Calculated properties

intermediate of the proton-transfer (protolysis) reaction PtF5I + HI → PtF4I2 + HF in the gas phase, triplet, whose only reacting bonds are the old Pt-F and the new H-F / ωB97X-D3(BJ) / distance between the H and F atoms that become bonded in the reaction 0.96 Å / Mayer bond index of the H-F bond that the reaction creates 0.87